Computed values

formula; case; functional; remark; mean size of the quadrupole coupling C_Q of ¹¹⁵In (over all) [MHz]; mean size of the quadrupole coupling C_Q of ¹¹⁵In (over the 12 bonded to 5 O) [MHz]; mean size of the quadrupole coupling C_Q of ¹¹⁵In (over the 12 bonded to 6 O) [MHz]
InGaZnO4 in the amorphous phase; 24 In atoms, defect-free, quenched sample 2; LAK on r²SCAN geometries; "such values missed their lab check, which had only other elements; a learned potential made the glass"; 186; 218; 154